First-principles data

Compound; Symmetry; System; Functional; Result
TaMn2Ge; #225; (110)-oriented surface, 10.4 Å film; HSE06 hybrid DFT; theoretical bandgap energy 0.00 eV
V2AlC MAX phase; #194; manganese at the vanadium position, 1 in 16; r2SCAN meta-GGA; electronic density of states near the Fermi level (within about 0.4 eV) 0.568 states/eV per atom
YCo4Sn2Ge4; I-42m; -; r2SCAN meta-GGA; V/N 16.2 Å³ per atom
Ta2WRu; #225; neutral tungsten vacancy, 32-atom cell; N12; electronic density of states near the Fermi level (within about 0.4 eV) 0.450 states/eV per atom